{"compound": "clean Si(100)-p(2×2) with buckled dimers", "system": "one impact of a neutral 25 eV F atom, launched straight down at a 0 K slab, toward a spot 0.1 Å from the highest Si atom, on a line 0.10 Å from a top Si and 1.82 Å from another Si 1.4 Å below the top, depths counted down from the highest host atom, negative values lying above it", "method": "r²SCAN molecular dynamics", "remark": "the pseudopotentials make the closest collision's repulsion too low; one trajectory, not a mean", "gain in potential energy (at 80.1 fs) [eV]": 14.14, "gain in potential energy (at 330.5 fs) [eV]": 14.30}